Calculated properties

1. reaction Mo(PF3)4(g) → Mo(PF3)3(g) + PF3(g): B2GP-PLYP-D3(BJ)//ωB97X-D3(BJ) (remark: not checked against measurements) bond dissociation energy (BDE) at 0 K 1.63 eV
2. the gas-phase dissociation iPrOH → (CH3)2COH + H, parent molecule: isopropanol: CCSD(T)//ωB97X-D3(BJ) (remark: not checked against measurements) bond dissociation energy (BDE) at 0 K 3.99 eV
3. reaction IrH(CO)3(g) → IrH(CO)2(g) + CO(g): PBE0-D3(BJ)//ωB97X-D3(BJ) (remark: not checked against measurements) bond dissociation energy (BDE) at 0 K 2.12 eV
4. reaction MoCl2(OH)(g) → MoCl(OH)(g) + Cl(g): B2GP-PLYP-D3(BJ)//ωB97X-D3(BJ) (remark: not checked against measurements) bond dissociation energy (BDE) at 0 K 4.18 eV
5. gas-phase dissociation AlH3(py) → AlH3 + pyridine, py: pyridine: B2GP-PLYP-D3(BJ)//ωB97X-D3(BJ) (remark: not checked against measurements) bond dissociation energy (BDE) at 0 K 1.27 eV
6. gas-phase dissociation MoO2Cl2(NMe3) → MoO2Cl(NMe3) + Cl: r2SCAN-D4//ωB97X-D3(BJ) (remark: not checked against measurements) bond dissociation energy (BDE) at 0 K 3.55 eV
7. gas-phase dissociation GaMe(NiPr2) → Ga(NiPr2) + CH3: r2SCAN-D4//ωB97X-D3(BJ) (remark: not checked against measurements) bond dissociation energy (BDE) at 0 K 1.01 eV
8. gas-phase dissociation AsHPh → AsPh + H: r2SCAN-D4//ωB97X-D3(BJ) (remark: not checked against measurements) bond dissociation energy (BDE) at 0 K 2.89 eV